r²SCAN on HSE06 geometries predicts that the P–C complex (P(Si)–C(N)) in beta-trisilicon tetranitride (charge +1, spin 1/2, on the N site with 3 Si at a mean 1.73 Å, about Cs symmetry, nucleus: N with 1 P at 1.66 Å and 2 Si at 1.78 Å, 2.77 Å from the atom with the most spin, mean of 2 alike) has a CQ(¹⁴N) of -3.10 MHz and a net spin within the atom's Voronoi cell of 0.020 electrons.